{"formula": "tetragonal CaUB₄C₄", "sg": "P4/mnc", "case": "(001) facet", "xc": "r2SCAN", "adsorption energy of whole CH4 in r2SCAN [eV]": -0.23}
{"formula": "monoclinic Zr₄N₅", "sg": "C2/m", "case": "(201) facet", "xc": "r2SCAN", "adsorption energy of whole CH4 in r2SCAN [eV]": -0.19}
{"formula": "cubic Sc₂CoGa", "sg": "Fm3̄m", "case": "(110) facet", "xc": "r2SCAN", "adsorption energy of whole CH4 in r2SCAN [eV]": -0.25}
{"formula": "rhombohedral GaNb₄S₈", "sg": "R3m", "case": "(112̄0) facet", "xc": "r2SCAN", "adsorption energy of whole CH4 in r2SCAN [eV]": -0.39}
{"formula": "trigonal Ti₅Re₃Ru", "sg": "P3m1", "case": "(0001) facet", "xc": "r2SCAN", "adsorption energy of whole CH4 in r2SCAN [eV]": -0.24}
{"formula": "monoclinic SrCa₂SiO₅", "sg": "P2₁/c", "case": "(102) facet", "xc": "r2SCAN", "adsorption energy of whole CH4 in r2SCAN [eV]": -0.24}
{"formula": "cubic Sr₆ZrO₈", "sg": "Fm3̄m", "case": "(111) facet", "xc": "r2SCAN", "adsorption energy of whole CH4 in r2SCAN [eV]": -0.28}
{"formula": "rhombohedral neodymium oxide", "sg": "R3̄c", "case": "(011̄2) facet", "xc": "r2SCAN", "adsorption energy of whole CH4 in r2SCAN [eV]": -0.21}
{"formula": "hexagonal Ca₆RhCu₅As₆", "sg": "P6̄2m", "case": "(112̄2) facet", "xc": "r2SCAN", "adsorption energy of whole CH4 in r2SCAN [eV]": -0.20}
{"formula": "orthorhombic La₅Sc", "sg": "Cmcm", "case": "(031) facet", "xc": "r2SCAN", "adsorption energy of whole CH4 in r2SCAN [eV]": -0.11}
{"formula": "hexagonal strontium oxide", "sg": "P6₃/mmc", "case": "(112̄8) facet", "xc": "r2SCAN", "adsorption energy of whole CH4 in r2SCAN [eV]": -0.20}
{"formula": "tetragonal ZrVGe", "sg": "P4/nmm", "case": "(001) facet", "xc": "r2SCAN", "adsorption energy of whole CH4 in r2SCAN [eV]": -0.20}